Simulation summary

Compound, Space group, System, Method, Remark, Result
"SiBCN (amorphous, 8 at% H, model formula Si28B24N54C8H10)", -, "reaction B-C + NH3 → B-NH2 + H-C of one molecule with one B-C bond, at one 1.55 Å bond picked as typical, with the attacked B bonded to 2 N and 1 C, and the leaving C to 2 B and 2 Si at angles of 99°, 111° and 118° to the bond, at the transition state", r2SCAN+rVV10, the glass is a bond-switching model, imaginary wavenumber with the rest of the glass held still 1304 cm-1; distance from the attacked B to the leaving C 2.06 Å; distance from the attacked B to the molecule's N 1.53 Å; distance from the molecule's N to the transferred H 1.36 Å; distance from the leaving C to the transferred H 1.36 Å
amorphous gallium zinc oxide with an atomic Ga:Zn ratio of 1:5, -, "Zn atom (bonded to 4 O; 3.99 Å from the defect) at an O vacancy holding two H (charge 0; as two H on metals; the missing O was bonded to 2 Ga and 1 Zn; nearest metals Ga at 1.7 Å, Zn at 1.9 Å, Ga at 2.9 Å, Zn at 3.4 Å and Zn at 3.6 Å)", LAK on r2SCAN geometries, such values missed their lab check; a learned potential made the glass; includes a lasting rearrangement of the glass, quadrupole coupling C_Q of ⁶⁷Zn 26.9 MHz
AlAs (aluminium arsenide), F-43m, "substitutional Cd on the Al sublattice at an anti-phase boundary on (110), after shear displacement parallel to the boundary plane, starting from the ideal structure, defect charge q = -1", r2SCAN, -, distance from Cd to its nearest atom (on the site nearest the fault plane) 2.511 Å; distance from Cd to its nearest atom (far from the fault) 2.593 Å
TDMAHf/W(110) adsorption system (bare surface), -, 0.88 intact molecules per nm², rev-vdW-DF2, "the same calculation in r2SCAN+rVV10 missed its lab check; at best metastable, as a reacted form is lower in r2SCAN+rVV10", adsorption energy (negative if bound) -3.47 eV
amorphous indium gallium oxide with an atomic In:Ga ratio of 2:1, -, "In atom (bonded to 5 O and 1 H; to 6 O without the defect; 1.94 Å from the defect) at an O vacancy holding one H (charge +1; as H on metal; the missing O was bonded to 3 In and 1 Ga; nearest metals In at 2.1 Å, Ga at 2.1 Å, In at 2.4 Å, In at 2.6 Å and In at 3.3 Å)", HSE06 on r2SCAN geometries, "such values missed their lab check, which had only other elements; a learned potential made the glass", quadrupole coupling C_Q of ¹¹⁵In -243 MHz
gaseous Re(OH)4, -, name: tetrahydroxorhenium, ωB97X-D3(BJ), -, Hirshfeld charge on the Re atom 0.51 e; Hirshfeld charge on each hydroxo ligand -0.13 e; Hirshfeld spin population on the Re atom 0.80; Hirshfeld spin population on each hydroxo ligand 0.05
La-doped antipolar orthorhombic Pbca HfO2 with 18.8% La on the cation sites and 4.69% charge-compensating O vacancies on the O sites, -, "fully relaxed, single Hf26La6O61 SQS", HSE06 on r2SCAN+rVV10 geometries, not checked against measurements; the polar phase is strongly distorted; the antipolar phase is strongly distorted, highest filled level relative to the polar Pca21 phase's (aligned at the anions) 0.07 eV; lowest empty level relative to the polar Pca21 phase's (aligned at the anions) -0.07 eV
surface reaction SiClI3* → SiI3* + Cl* on the Ni-terminated δ-Ni2Si(100) surface (axes b < a < c), -, -, optB88-vdW//rev-vdW-DF2, not checked against measurements, reaction energy (each species adsorbed separately) -1.32 eV
vapor-phase C2H3Cl splitting into neutral CHCl and CH2 fragments, -, parent molecule: chloroethylene, PBE0-D3(BJ)//ωB97X-D3(BJ), not checked against measurements; a ground state's spin is unsure, bond dissociation energy at 0 K 7.08 eV
non-crystalline InGaZnO4 formed by cooling at 3 kelvin per picosecond, -, "O atom (bonded to 1 In and 2 Ga at 1.81 to 2.10 Å), quenched, defect-free, sample ID 3", r2SCAN, such values missed their lab check; a learned potential made the glass, quadrupole coupling C_Q of ¹⁷O 3.67 MHz; field-gradient asymmetry η 0.16
the gas-phase reaction Mo(NEtMe)5 → Mo(NHMe)(NEtMe)4 + C2H4, -, -, ωB97M(2)//PBE0-D3(BJ), not checked against measurements, reaction enthalpy at 298 K 67.2 kJ/mol
hydroxylated monoclinic ZrO2 (-111) facet with 4.5 μ-OH groups per nm², -, "N atom (in C12H33HfN4; bonded to 2 C and Hf; one of 2 alike) of reacted Hf(NEtMe)4 (turned into C12H33HfN4 (with H from the slab, on O and Zr)), areal coverage of 0.75 per square nanometer", PBEsol ΔSCF on r2SCAN+rVV10 geometries, "its lab check passed, but had no case like this; other products may be lower", "core-level N 1s binding energy (from the vacuum level of the adsorbate-free surface, calibrated to one measured line) 402.42 eV"
adsorbed CHCN on Mo(110), -, -, rev-vdW-DF2, this method missed its lab check, "formation energy (against CH4(g), NH3(g) and H2(g)) 1.55 eV"
nitrogen-doped SiGe (F-43m) with a dopant concentration of 2.2×10²⁰ atoms/cm³ (0.926% of the silicon replaced), -, "chemically ordered alloy, periodic neutral impurities, r2SCAN lattice of the undoped host, spin-orbit coupling neglected", r2SCAN, not checked against measurements, calculated mean energy of the minority-spin impurity band in the gap (above the valence band edge) 0.49 eV; calculated bottom of the minority-spin impurity band in the gap (above the valence band edge) 0.30 eV; calculated top of the minority-spin impurity band in the gap (above the valence band edge) 0.54 eV; filling of the minority-spin impurity band in the gap 24 %; share on N of the minority-spin impurity band in the gap 12 %; share on N's neighbors of the minority-spin impurity band in the gap 34 %
gas-phase dissociative ionization e⁻ + InH2Me → InH2 + CH3⁺ + 2 e⁻, -, -, PBE0-D3(BJ)//ωB97X-D3(BJ), not checked against measurements, thermochemical threshold energy at 0 K 12.62 eV
amorphous SiO2 with 4.1 × 10¹⁴ F atoms/cm², -, "etch step (*O)SiF3 + H2O(g) → *OH + SiF3(OH)(g) (H2O breaking the last Si-O back bond; once the site has reacted with 1 HF), surface Si with pre-reaction bonds to F of 1.56, 1.57 and 1.57 Å and to O of 1.61 Å, of which the 1.61 Å one breaks, lateral cell area 1.45 nm²", r2SCAN+rVV10, "one patch of a glass that a learned potential made; one site of one small amorphous model; the surface is metastable, as it has a lower form", "change in the cell's outward dipole (at the transition state, from the surface before the step) -0.10 e Å; change in the cell's outward dipole (after the step, with any gaseous product gone, from the surface before the step) 0.40 e Å"